## SiH2I2* → SiH2I* + I* over Si-terminated tetragonal MoSi2(112) in the presence of 2.4 (CH3)3CN per nm², supercell area of 1.65 nm²
r2SCAN+rVV10//rev-vdW-DF2 results
remark: the same calculation in rev-vdW-DF2 missed its lab check on clean surfaces' barriers; the clean surface's cell may differ in width
energy of the transition state less that on the clean surface, both relative to the gas: 0.44 eV

## clean InP(110), etch step *InCl + HCl(g) → *InCl-Cl + H (on 1 P), where Cl is shared with In (HCl splitting its H-Cl bond; once the site has reacted with 1 HCl), 1.47 nm² supercell
ωB97M-V//r2SCAN+rVV10 results
remark: not checked against measurements; the product is barely a minimum
reaction energy (from the separated reactants to the product): -0.71 eV

## C2(ads) on (Al,Co)-terminated CoAl(110) with AlCl(ads) already present at 6.6 nm⁻², supercell area of 0.91 nm²
RPBE//rev-vdW-DF2 results
remark: the same calculation in rev-vdW-DF2 missed its lab check on clean surfaces
formation energy (against CH4(g) and H2(g)): 4.42 eV

## HfO2(001) (monoclinic, hydroxylated, 7.6 bridging OH/nm²), band of the antisymmetric Hf-O stretch of O bonded to three Hf (the 3rd highest in wavenumber of 3 such; one mode per cell) at the reacting site after the step O-H* + O-HfCl3* → (O)2HfCl2* + HCl (earlier: HfCl4 binds at O-H and loses Cl as HCl; one surface proton had also moved), 1.1 nm² surface cell
DFT-PBEsol results
remark: not checked against measurements; the product may have lower forms; less sure, as it couples to atoms that were held
infrared intensity (per cell, field normal to the surface): 0.2 km/mol

## the gas-phase protolysis Ti(N(CH3)2)2Cl2 + CH3OH → Ti(N(CH3)2)(CH3O)Cl2 + HN(CH3)2
transition-state theory with Eckart tunneling on PW6B95-D3(BJ)//ωB97X-D3(BJ) results
remark: the same calculation in ωB97M-V missed its lab check on rates; overstated, as the saddle lies below the reactants
log10 of the rate constant in cm³ molecule⁻¹ s⁻¹ (100 °C, high-pressure limit): -15.8
log10 of the rate constant in cm³ molecule⁻¹ s⁻¹ (200 °C, high-pressure limit): -15.7
log10 of the rate constant in cm³ molecule⁻¹ s⁻¹ (300 °C, high-pressure limit): -15.6
log10 of the rate constant in cm³ molecule⁻¹ s⁻¹ (400 °C, high-pressure limit): -15.4

## tetragonal W2N (No. 141), freestanding 0.79 nm (001) film, N = 12 layers, W-terminated both sides (cleaved 0.14 Å above the next N layer), T = 300 K, current along the better-conducting in-plane <100> axis, resolved by projection on atomic spheres
DFT-r2SCAN results
share of the ballistic conductance (layer 1 from the top, W): 13.2 %
share of the ballistic conductance (layer 2 from the top, N): 1.1 %
share of the ballistic conductance (layer 3 from the top, W): 13.5 %
share of the ballistic conductance (layer 4 from the top, W): 6.6 %
share of the ballistic conductance (layer 5 from the top, N): 1.8 %
share of the ballistic conductance (layer 6 from the top, W): 13.9 %

## product complex of the gas-phase protolysis Cu(P(CH3)3)(acac) + HI → Cu(P(CH3)3)I + Hacac, singlet; Hacac: acetylacetone (enol), acac: acetylacetonate
PW6B95-D3(BJ)//ωB97X-D3(BJ) results
remark: not checked against measurements
enthalpy at 298 K relative to the separated reactants: -118.2 kJ/mol

## the aqueous cleavage of the Hf-N bond of HfF3-NH2 (a cluster model of the oxidised surface of a nitride of Hf) by HF with H3O⁺, 3 further explicit waters, etchant at 1 mol/L, its parts already together, a path on which the metal first binds the new group
PBE0-D3(BJ)/SMD//B3LYP-D4 results
remark: this method missed its lab check; the metal has fewer neighbors than in many solids, so may react far more easily than its film; the metal may hold too few waters; ωB97M-V's barriers on metals are below measured ones
Gibbs energy barrier at 25 °C (largest rise from the reactants or any minimum reached first): 54.1 kJ/mol
log10 of the Eyring rate per bond in s⁻¹ (25 °C, 1 mol/L of preassociated etchant): 3.3

## one carbon atom introduced into the amorphous Ru72B28 structure, one periodic cell, energetically preferred site, d(Ru) = 1.96, 2.02, 2.03, 2.06, 2.26, 2.37 Å, ZPE-uncorrected
PBEsol on rescaled r2SCAN geometries results
remark: not checked against measurements; a site's energy may be too low, if the glass itself settled; a most stable site has a host atom moved to another place, and a lower one may have been missed; a learned potential made the glass
solution energy at the most stable site (per atom, from diamond): -0.01 eV

## rhombohedral Bi2Te3 (No. 166), interstitial chromium atom (Cr_i), using elemental reference phases for the atomic chemical potentials
DFT-HSE06 results
remark: a lower state may be missing; a hybrid suits this metal reservoir poorly; not checked against measurements
formation energy with Fermi level in mid gap: -0.11 eV

## the gas-phase ligand exchange SiH2I2 + SiCl(CH3)3 → SiH2ClI + SiI(CH3)3
PBE0-D3(BJ)//ωB97X-D3(BJ) results
remark: not checked against measurements
activation enthalpy at 298 K (from separated reactants, singlet path): 154.1 kJ/mol

## gas-phase abstraction Ru(chd)(CO)3 + O → Ru(cyclo[CH2CHCHCHCHCH])(CO)3 + OH, chd: 1,3-cyclohexadiene
ωB97M-V//ωB97X-D3(BJ) results
remark: this method missed its lab check on activation energies; the saddle lies below the separated products; a far lower saddle may exist
activation enthalpy at 298 K (from separated reactants, triplet path): -78.5 kJ/mol

## bare TiN(100) modified by O replacing N (11.2 per square nanometre), recoil ejection of O from the surface, O recoil perpendicular to and away from the surface, outermost site, 4 O–Ti surface bonds, cell area 0.71 nm², 0 K
r2SCAN+rVV10 on r2SCAN geometries results
remark: not checked against measurements
frozen-atom removal energy (to take neutral O far away with every atom frozen): 8.86 eV

## Si(111), with one OH on each top Si atom, etch step (*Si)3Si(OH) + HF(g) + HF(g) → (*Si)2SiF(OH) + *SiH + HF(g) (HF breaking the Si-Si back bond, with a second HF as the proton's relay), 1.15 nm² cell
HSE06-D3(BJ)//r2SCAN+rVV10 results
remark: r2SCAN+rVV10 missed its lab check on barriers
activation barrier (from the adsorbed state): 2.28 eV
transition-state energy (relative to the separated reactants): 0.76 eV
reverse barrier (from the adsorbed products): 1.59 eV

## cassiterite (SnO2), substitutional molybdenum impurity at the tin site (Mo_Sn), charge +1, spin 1/2, about D2h symmetry, nucleus: O with 3 Sn at 2.06 Å, 3.61 Å from the atom with the most spin, mean of 4 alike
r2SCAN on HSE06 geometries results
quadrupole coupling eQVzz/h of ¹⁷O: 6.44 MHz
net spin on the atom (in its Voronoi cell): 0.001 electrons

## reaction Ir(MeCp)(chd)* → Ir(cyclo[C(CH2)CHCHCHCH])(chd)* + H* on Ir(211) precovered with 7.7 NH per nm², 1.82 nm² cell, chd: 1,3-cyclohexadiene
rev-vdW-DF2 results
remark: this method missed its lab check on clean surfaces' barriers; it binds differently on the clean surface
energy of the transition state less that on the clean surface, both relative to the gas: 2.67 eV

## beta-Ga2O3, substitutional potassium impurity at the gallium site (K_Ga), at the Ga site with 6 O neighbors (average distance 2.00 Å), spin moment 0 μB in the 0 charge state and 1 μB in the -1 charge state
DFT-HSE06 results
remark: one charge is never the lowest (negative U)
mass-weighted displacement ΔQ between the charge states (0/-1): 4.91 amu^½ Å
largest displacement of an atom between the charge states (0/-1): 0.59 Å

## regular Si-Si bond with added H and F near the interface of SiO2 on Si(001) (model 3), 1.6 Å deep in Si, measured from interface 1
DFT-HSE06 results
remark: one site in one model; its depth differs with its charge; not checked against measurements
binding energy (positive if bound) relative to a free H atom and a free F atom (charge 0 before and after): 6.71 eV
binding energy (positive if bound) relative to a free H atom and a free F atom (Fermi level at the VBM of Si): 6.71 eV
binding energy (positive if bound) relative to a free H atom and a free F atom (Fermi level at mid-gap of Si): 6.71 eV
binding energy (positive if bound) relative to a free H atom and a free F atom (Fermi level at the CBM of Si): 6.71 eV

## anatase TiO2(001) without adsorbates, etch step *TiCl3 + HCl(g) → *TiCl3-Cl + H (on 1 Cl) (HCl splitting its H-Cl bond; once the site has reacted with 3 HCl), 1.28 nm² supercell
RPBE//r2SCAN+rVV10 results
remark: not checked against measurements; a barrierless path may exist; a higher saddle may lie on the way; other bonds change too; the product isn't quite the equation's; the saddle covers only a later part of the step; the saddle covers only part of the step; the surface is metastable, as it has a lower form
reverse barrier: 0.52 eV

## amorphous In-Ga-Zn oxide (In:Ga:Zn = 4:1:1), In atom (bonded to 5 O; 2.63 Å from the defect) at an O vacancy (charge +2; the missing O was bonded to 2 In and 1 Ga; nearest metals In at 2.5 Å, Ga at 2.6 Å, In at 2.6 Å, In at 3.2 Å and In at 3.5 Å)
LAK on r2SCAN geometries results
remark: such values missed their lab check, which had only other elements; a learned potential made the glass
quadrupole coupling C_Q of ¹¹⁵In: 215 MHz

## SiO2 on Si0.5Ge0.5(001) strained to Si, Si dangling bond (backed by two Si and one Ge, a centre of the Pb family) near the interface, 0.9 Å into the Si0.5Ge0.5 from interface 1, total charge 0, reaction: Si• + HF → Si-F + H
RPBE results
remark: one path at one site in one model; the released atom ends up bonded, not free; an end point may not be fully relaxed; more than one step, with one saddle converged; the path dips below its end; not checked against measurements
reverse barrier: 1.13 eV

## amorphous In-Ga-Zn oxide (In:Ga:Zn = 1:4:1), O atom (bonded to 1 In, 1 Ga and 1 Zn; 3.33 Å from the defect) at an O vacancy holding one H (charge +1; as H on metal; the missing O was bonded to 1 In and 2 Ga; nearest metals Ga at 2.1 Å, In at 2.5 Å, Ga at 2.6 Å, Ga at 3.2 Å and Ga at 3.4 Å)
LAK on r2SCAN geometries results
remark: such values missed their lab check; a learned potential made the glass
quadrupole coupling C_Q of ¹⁷O: -3.82 MHz

## SiH2ClCH2CH3 + Zn(C2H5)2 → SiH2(CH2CH3)2 + Zn(C2H5)Cl (gas-phase ligand exchange)
ωB97M-V//ωB97X-D3(BJ) results
Eckart tunneling factor at the highest transition state (100 °C): 1
Eckart tunneling factor at the highest transition state (200 °C): 1
Eckart tunneling factor at the highest transition state (300 °C): 1
Eckart tunneling factor at the highest transition state (400 °C): 1

## reactant complex for gas-phase oxidative addition of N2H4 to RuCl4 to give Ru(NH2)2Cl4, multiplicity = 1
r2SCAN-D4//ωB97X-D3(BJ) results
remark: not checked against measurements; a ground state's spin is unsure; spin-contaminated
enthalpy at 298 K relative to the separated reactants: -129.0 kJ/mol